{"compound": "rhombohedral In2O3(10-11) surface", "system": "4.6 Å thick film", "lab value": "In2O3 (Ia-3): electron affinity 4.5 eV", "method": "HSE06@PBE", "electron affinity (EA) [eV]": 4.80}
{"compound": "LiAuF6", "space_group": "R-3", "system": "(10-10) surface, 5.8 Å film", "method": "GGA-PBE", "electron affinity (EA) [eV]": 7.23}
{"compound": "rhombohedral RbKCl2(11-20) surface", "space_group": "R-3m, rhombohedral", "system": "11.3 Å thick film", "method": "GGA-PBEsol", "electron affinity (EA) [eV]": 1.38}
{"compound": "2H-AlP(10-10) surface", "system": "16.7 Å thick film", "method": "GGA-PBEsol", "electron affinity (EA) [eV]": 3.98}
{"compound": "rhombohedral WSSe", "space_group": "R3m, rhombohedral", "system": "two-dimensional structure, number of layers: 1", "method": "PBE+D3(BJ)", "remark": "doubtful", "electron affinity (EA) [eV]": 3.98}
{"compound": "3R-WS2", "space_group": "R3m", "system": "sheet, 2 layers", "method": "PBE+D3(BJ)", "remark": "doubtful", "electron affinity (EA) [eV]": 3.92}
{"compound": "rhombohedral Gd2O3(0001) surface", "space_group": "R-3c, rhombohedral", "system": "10.1 Å thick film", "lab value": "Gd2O3 (Ia-3): electron affinity 2.5 eV", "method": "GGA-PBEsol", "electron affinity (EA) [eV]": 1.16}
{"compound": "IrBr3", "space_group": "C2/m", "system": "sheet, 2 layers", "method": "r2SCAN+rVV10", "electron affinity (EA) [eV]": 4.05}
{"compound": "Cs2PtBr6", "system": "(110) film, about 8 Å thick", "method": "GGA-PBEsol", "electron affinity (EA) [eV]": 4.73}
{"compound": "orthorhombic tridymite (SiO2)", "space_group": "C2221, orthorhombic", "system": "(110) facet, 4.4 Å thick film", "lab value": "SiO2 (phase not stated): electron affinity 0.9 eV", "method": "PBEsol+D3(BJ)", "electron affinity (EA) [eV]": 2.83}
{"compound": "γ-TeO2(010) surface", "system": "7.7 Å thick film", "method": "HSE06@PBE", "electron affinity (EA) [eV]": 2.49}
{"compound": "trigonal In2AsSb(11-20) surface", "space_group": "P3m1, trigonal", "system": "6.8 Å thick film", "method": "HSE", "electron affinity (EA) [eV]": 4.05}
{"compound": "Y2ScInN4", "space_group": "I-4m2", "system": "(100) surface, 12.0 Å film", "method": "r²SCAN", "electron affinity (EA) [eV]": 2.17}
{"compound": "trigonal Zn4SSe2Te(11-20) surface", "space_group": "P3m1, trigonal", "system": "4.0 Å thick film", "method": "LDA", "electron affinity (EA) [eV]": 3.01}
{"compound": "Al2CTe", "space_group": "R3m", "system": "(11-20) surface, 5.5 Å film", "method": "GGA-PBEsol", "electron affinity (EA) [eV]": 4.24}
{"compound": "CdI2", "system": "sheet, under +2.25% of biaxial strain in its plane", "method": "HSE06@PBE", "electron affinity (EA) [eV]": 3.54}
{"compound": "orthorhombic Ga2S2Se(100) surface", "space_group": "Imm2, orthorhombic", "system": "5.6 Å thick film", "method": "LDA", "electron affinity (EA) [eV]": 4.36}
{"compound": "orthorhombic Al2SeS(100) surface", "space_group": "Pmn21, orthorhombic", "system": "7.5 Å thick film", "method": "r²SCAN", "electron affinity (EA) [eV]": 4.38}
{"compound": "ε-GaTe", "system": "two-dimensional structure, 3-layer slab", "method": "HSE06@PBE", "electron affinity (EA) [eV]": 3.86}
{"compound": "rhombohedral MgZnSe2(11-20) surface", "space_group": "R3m, rhombohedral", "system": "6.1 Å thick film", "method": "RPBE", "electron affinity (EA) [eV]": 3.42}
{"compound": "rhombohedral Ge3Si(11-20) surface", "space_group": "R3m, rhombohedral", "system": "7.9 Å film with H-terminated surfaces", "method": "GGA-PBEsol", "electron affinity (EA) [eV]": 3.37}
{"compound": "triclinic LiBeBO3(010) surface", "space_group": "P-1, triclinic", "system": "4.0 Å thick film", "method": "GGA-PBEsol", "electron affinity (EA) [eV]": 1.56}
{"compound": "ScAlN2", "space_group": "P4/mmm", "system": "(110) surface, 12.9 Å film", "method": "r²SCAN", "electron affinity (EA) [eV]": 2.13}
{"compound": "trigonal Ga2AlAs3(11-20) surface", "space_group": "P3m1, trigonal", "system": "8.1 Å thick film", "method": "HSE06@PBE", "electron affinity (EA) [eV]": 3.76}
{"compound": "ScInN2", "space_group": "P4/mmm", "system": "(110) surface, 9.1 Å film", "method": "revPBE", "electron affinity (EA) [eV]": 3.57}
{"compound": "trigonal InGaAl2P4(11-20) surface", "space_group": "P3m1, trigonal", "system": "3.9 Å thick film", "method": "HSE06@PBE", "electron affinity (EA) [eV]": 3.50}
{"compound": "polar orthorhombic ZrO2(100) surface", "system": "7.9 Å thick film", "lab value": "ZrO2 (phase not stated): electron affinity 2.4 eV", "method": "optB88-vdW", "electron affinity (EA) [eV]": 3.79}
{"compound": "monoclinic MgSiO3(100) surface", "space_group": "C2/m, monoclinic", "system": "20.7 Å thick film", "method": "GGA-PBE", "electron affinity (EA) [eV]": 3.19}
{"compound": "trigonal GaAlNP(11-20) surface", "space_group": "P3m1, trigonal", "system": "7.1 Å thick film", "method": "rSCAN", "electron affinity (EA) [eV]": 4.32}
{"compound": "monoclinic Sn2S3Se", "space_group": "C2/m, monoclinic", "system": "two-dimensional structure, 2-layer slab", "method": "HSE06@PBE", "electron affinity (EA) [eV]": 4.90}
{"compound": "monoclinic Ge4Si(100) surface", "space_group": "C2/m, monoclinic", "system": "5.7 Å film with H-terminated surfaces", "method": "GGA-PBEsol", "electron affinity (EA) [eV]": 3.31}
{"compound": "trigonal Ga2PSb(11-20) surface", "space_group": "P3m1, trigonal", "system": "8.3 Å thick film", "method": "GGA-PBEsol", "electron affinity (EA) [eV]": 3.80}